DFT results

r²SCAN run on Na3CeSn2S6 in C2/m finished: N_5d(EF) of Ce in states/(eV·Ce atom) = 0.26, N_4f(EF) of Ce in states/(eV·Ce atom) = 1.59, N_5s(EF) of Sn in states/(eV·Sn atom) = 0.62, N_5p(EF) of Sn in states/(eV·Sn atom) = 0.018, N_3p(EF) of S in states/(eV·S atom) = 0.30
r²SCAN+rVV10 run on rhombohedral TlIn₂NpBr₆ in R3 finished: E_f = -1.20 eV per atom
r²SCAN run on orthorhombic Ti₅Zn₆In in Immm finished: electric field gradient Vzz at In = 11.2 ×10²¹ V/m², In quadrupolar asymmetry parameter ηQ = 0.62, abs(CQ) for In = 209 MHz, position of the highest-frequency peak in the indium NQR spectrum = 33.7 MHz
r²SCAN run on BaAg2SiSeS3 in Cm finished: hull distance = 7 meV/atom, E_coh per atom = 4.01 eV per atom, crystal density = 4.84 g cm⁻³
r²SCAN run on tetragonal LaCoRhSi₂ in I4̄m2 finished: bulk modulus B0 = 117 GPa
r²SCAN+rVV10 shifted to the HSE06 gap run on monoclinic LaAlSe₃ in C2/m finished: calculated absorption onset energy minus bandgap = 0.98 eV, direct absorption onset at α = 10 μm⁻¹ = 3.36 eV, direct-transition absorption coefficient α(589 nm) = 0.00 per μm, limiting efficiency of a 0.5-micrometre-thick solar cell based on the direct absorption spectrum = 4.9 %
r²SCAN+rVV10 run on tetragonal CH₃NdO₇S in P4₁ finished: conduction-band density-of-states effective mass = 7.5 m_e, effective conduction band density of states (300 K) = 5.2e+20 per cm³, energy difference between the first and second conduction bands = 0.01 eV, hole effective mass = 4.1 m_e, mdh* = 3.6 m_e, effective density of states in the valence band at 300 K = 1.7e+20 per cm³
r²SCAN run on monoclinic Sr₂AgGa in P2₁/m finished: mean atomic volume = 31.5 Å³/atom